## MgMoN2 (10-12) on top of tetragonal BaTiO3 (100)
r2SCAN+rVV10 results
work of separation: 1.67 J/m²
shortest distance across: 1.93 Å
interface dipole: 0.251 eV

## Pt5Se4 (001) on top of Li2Te (110)
r2SCAN+rVV10 results
remark: this method failed a lab check: work of separation
work of separation: 0.833 J/m²

## P63mc PbI2(0001) [4H polytype] on C2/c CaAl4O7(11-1)
r2SCAN+rVV10 results
work of separation: 0.377 J/m²
shortest distance across: 2.18 Å
interface dipole: 0.763 eV

## K2Se3 (110) on top of AgScSe2 (10-10)
r2SCAN+rVV10 results
work of separation: 0.522 J/m²
shortest distance across: 2.80 Å
interface dipole: -1.96 eV

## Sn (100) on top of PrCd (100)
r2SCAN+rVV10 results
work of separation: 2.09 J/m²
shortest distance across: 2.98 Å
contact potential: 1.14 eV

## Mo2N (001) on top of Y2C (0001)
r2SCAN+rVV10 results
work of separation: 2.95 J/m²
shortest distance across: 2.48 Å
contact potential: -0.313 eV

## V3Si (100) on top of cubic TaN (100), lattice match 2
r2SCAN+rVV10 results
work of separation: 3.24 J/m²
shortest distance across: 2.08 Å
contact potential: 1.33 eV

## PtGeSe (010) on top of KF (100)
r2SCAN+rVV10 results
work of separation: 0.220 J/m²
shortest distance across: 3.44 Å
interface dipole: 0.290 eV

## P-3m1 MgO2H2(0001) on F-43m InP(111)B
r2SCAN+rVV10 results
work of separation: 0.634 J/m²
shortest distance across: 2.21 Å
interface dipole: -3.10 eV

## In2Si2O7 (110) on top of InPS4 (100)
r2SCAN+rVV10 results
work of separation: 0.545 J/m²
shortest distance across: 2.03 Å
interface dipole: -0.0151 eV

## Cr3C2 (001) on top of Ca2Al2O5 (010)
r2SCAN+rVV10 results
remark: this method failed a lab check: work of separation
work of separation: 2.11 J/m²

## TiO2 (100) [P4_2/mnm] on top of MgB4 (101)
r2SCAN+rVV10 results
work of separation: 1.69 J/m²
shortest distance across: 1.48 Å
interface dipole: 2.12 eV

## InGaO3 (0001) on top of ZnO (11-20), lattice match 3
r2SCAN+rVV10 results
work of separation: 1.80 J/m²
shortest distance across: 1.90 Å
interface dipole: -0.316 eV

## Ti6O (0001) on top of TiGe2 (010)
r2SCAN+rVV10 results
work of separation: 3.82 J/m²
shortest distance across: 2.55 Å
contact potential: 0.0650 eV

## P21/m HfSe3(001) on I-42d CuInSe2(103)
r2SCAN+rVV10 results
work of separation: 0.224 J/m²
shortest distance across: 2.39 Å
interface dipole: -0.254 eV

## Sc(0001) on NaF(110) (rock salt structure)
r2SCAN+rVV10 results
remark: this method failed a lab check: a work of adhesion's change between two substrates
work of separation: 0.930 J/m²
work of adhesion (at most twice the metal's surface energy): 0.932 J/m²
contact angle: 112 degrees

## P63/mmc AlTi4N3(0001) on Pm-3m SmRh(111)
r2SCAN+rVV10 results
work of separation: 3.85 J/m²
shortest distance across: 2.55 Å
contact potential: 1.19 eV

## ScRh3 (100) on top of FeAs2 (101), lattice match 2
r2SCAN+rVV10 results
remark: this method failed a lab check: work of separation
work of separation: 3.72 J/m²

## InGa3N4 (010) [wurtzite (11-20)] on top of NaCl (100)
r2SCAN+rVV10 results
work of separation: 0.992 J/m²
shortest distance across: 2.30 Å
interface dipole: 1.55 eV

## CuSe2 (010) on top of Hf2Ge (211)
r2SCAN+rVV10 results
work of separation: 2.78 J/m²
shortest distance across: 2.35 Å
contact potential: 0.944 eV

## Cu (110) on top of V3Sb (110), lattice match 3
r2SCAN+rVV10 results
work of separation: 4.30 J/m²
shortest distance across: 2.48 Å
contact potential: 0.678 eV

## LiCl (100) on top of orthorhombic SrZrO3 (101)
r2SCAN+rVV10 results
work of separation: 0.879 J/m²
shortest distance across: 1.83 Å
interface dipole: 2.16 eV

## Mo (100) on top of cubic TaN (100)
r2SCAN+rVV10 results
work of separation: 5.67 J/m²
shortest distance across: 2.15 Å
contact potential: 0.784 eV

## TaS2 (0001) on top of CuCrO2 (11-20)
r2SCAN+rVV10 results
remark: this method failed a lab check: work of separation
work of separation: 0.899 J/m²